First-principles data

r²SCAN ΔSCF on r²SCAN+rVV10 geometries run on bare Ge(100), with buckled dimers (p(2×2)), Mo atom (bonded to O and 4 Cl) of intact adsorbed MoOCl4, coverage 0.78 per nm² (remark: not checked against measurements; at best metastable, as a reacted form is lower; less sure for a transition metal in a compound) finished: initial-state contribution to the Mo 3d5/2 core-level shift relative to Mo bonded to O and 4 Cl in gaseous MoOCl4 = -3.01 eV